Computed values

Compound	Case	Theory	Remark	Result
the reaction CH3NHCHCH2* → CH3NHCCH2* + H* on Rh(111)	-	RPBE//rev-vdW-DF2	-	activation barrier from the adsorbed reactant 0.73 eV; energy of the transition state relative to the gas-phase reactant 0.02 eV
CCHO* → HCO* + C* on Ru(0001)	-	rev-vdW-DF2	this method missed its lab check	activation barrier from the adsorbed reactant 0.55 eV
cyclo[CH(SiCl₂)CHCHCHCH]* → cyclo[CH(SiCl)CHCHCHCH]* + Cl* on Si-terminated C54-TiSi₂(111)	-	RPBE//rev-vdW-DF2	-	activation barrier from the adsorbed reactant 0.07 eV
dissociation of adsorbed CH₂CNHCH₂ into adsorbed CH₂CNHCH and H on Co(0001)	-	optB88-vdW//rev-vdW-DF2	the same calculation in rev-vdW-DF2 missed its lab check	activation barrier from the adsorbed reactant 0.46 eV
dissociation of adsorbed CHCC(C)CHCHC into adsorbed CCHCHC(C)CC and H on Ir(211)	-	optB88-vdW//rev-vdW-DF2	the same calculation in rev-vdW-DF2 missed its lab check	activation barrier from the adsorbed reactant 0.97 eV
reaction Rh(acac)2* → Rh(acac)* + acac* on Al/Rh-terminated RhAl(110)	acac: acetylacetonate	rev-vdW-DF2	this method missed its lab check; the barrier may be far too high, as the path may not begin at the reactant's lowest pose	activation barrier from the adsorbed reactant 1.03 eV
dissociation of adsorbed CH₃CH(CH₃)N into adsorbed CH₃C(CH₃)N and H on Cu(111)	-	r2SCAN+rVV10//rev-vdW-DF2	the same calculation in rev-vdW-DF2 missed its lab check	activation barrier from the adsorbed reactant 0.88 eV
PH₂_ads → PH_ads + H_ads on silicon-terminated NiSi₂(111)	-	rev-vdW-DF2	this method missed its lab check	activation barrier from the adsorbed reactant 0.76 eV
SiClF₃_ads → SiF₃_ads + Cl_ads step on the Ru/Si-terminated surface of CsCl-type RuSi(110)	-	r2SCAN+rVV10//rev-vdW-DF2	the same calculation in rev-vdW-DF2 missed its lab check	activation barrier from the adsorbed reactant 0.67 eV; energy of the transition state relative to the gas-phase reactant 0.34 eV
breakdown of CH₂NH₂ already adsorbed on molybdenum (110) into CH₂* and NH₂*	-	rev-vdW-DF2	this method missed its lab check	activation barrier from the adsorbed reactant 0.81 eV
dissociation of adsorbed HCOO into adsorbed HCO and O on Ni(111)	-	rev-vdW-DF2	this method missed its lab check	activation barrier from the adsorbed reactant 1.04 eV
reaction Pt(cyclo[CCHCHCHCH])* → Pt* + cyclo[CCHCHCHCH]* on Si-terminated PtSi(011) (axes b < a < c)	-	RPBE//rev-vdW-DF2	the saddle has no imaginary mode on a rigid slab	activation barrier from the adsorbed reactant 0.57 eV
the reaction CH* → C* + H* on Al-terminated θ-CuAl2(001)	-	RPBE//rev-vdW-DF2	-	activation barrier from the adsorbed reactant 2.26 eV
CH₂OH_ads → CHOH_ads + H_ads on silicon-terminated NbSi₂(101̄2)	-	optB88-vdW//rev-vdW-DF2	the same calculation in rev-vdW-DF2 missed its lab check	activation barrier from the adsorbed reactant 1.20 eV
MoOCl* dissociation to MoO* + Cl* over the hexagonal MoSi₂(101̄1) surface with Si termination	-	RPBE//rev-vdW-DF2	-	activation barrier from the adsorbed reactant 0.86 eV
the reaction cyclo[C(CHCH3)CHCHCHCH]* → cyclo[C(CH)CHCHCHCH]* + CH3* on Ni-terminated δ-Ni2Si(100) (axes b < a < c)	-	optB88-vdW//rev-vdW-DF2	the same calculation in rev-vdW-DF2 missed its lab check	activation barrier from the adsorbed reactant 1.60 eV; energy of the transition state relative to the gas-phase reactant -0.96 eV
the reaction CHCHC* → CHC* + CH* on Si-terminated TaSi2(10-12)	-	r2SCAN+rVV10//rev-vdW-DF2	the same calculation in rev-vdW-DF2 missed its lab check; the surface itself rearranges; a much lower path may exist	activation barrier from the adsorbed reactant 1.99 eV
decomposition of adsorbed CHCHC to adsorbed CHCC and adsorbed H on the nitrogen-terminated (101̄1) face of ε-TaN	-	RPBE//rev-vdW-DF2	a much lower path may exist	activation barrier from the adsorbed reactant 1.66 eV
decomposition of surface-bound Al(N(CH₃)₂)(Me-amd) to adsorbed Al(N(CH₃)₂) and adsorbed N,N'-dimethylacetamidinate on the Al/Ni-terminated (110) face of NiAl	Me-amd: N,N'-dimethylacetamidinate	RPBE//rev-vdW-DF2	the saddle has no imaginary mode on a rigid slab; DFT didn't follow the whole path	activation barrier from the adsorbed reactant 1.28 eV
loss of one F atom from adsorbed SiF₂I₂ to the Co/Si-terminated CoSi(100) surface, leaving SiFI₂* and F*	-	optB88-vdW//rev-vdW-DF2	the same calculation in rev-vdW-DF2 missed its lab check; only an estimate, as no saddle converged	activation barrier from the adsorbed reactant 0.56 eV; energy of the transition state relative to the gas-phase reactant -0.72 eV
reaction SiHI2* → SiHI* + I* on Si-terminated ZrSi2(021) (axes c < a < b)	-	RPBE//rev-vdW-DF2	-	activation barrier from the adsorbed reactant 0.16 eV
the reaction CH3NCCH2* → CH3NCCH* + H* on Al-terminated RuAl(100)	-	optB88-vdW//rev-vdW-DF2	the same calculation in rev-vdW-DF2 missed its lab check	activation barrier from the adsorbed reactant 1.66 eV; energy of the transition state relative to the gas-phase reactant -0.91 eV
reaction AlF* → Al* + F* on the Al/Co-terminated CoAl(110) surface	-	r2SCAN+rVV10//rev-vdW-DF2	the same calculation in rev-vdW-DF2 missed its lab check; the slab's lower magnetic state isn't used	activation barrier from the adsorbed reactant 1.54 eV; energy of the transition state relative to the gas-phase reactant -1.84 eV
reaction MoF* → Mo* + F* on Mo/N-terminated β-Mo2N(001)	-	rev-vdW-DF2	this method missed its lab check	activation barrier from the adsorbed reactant 1.07 eV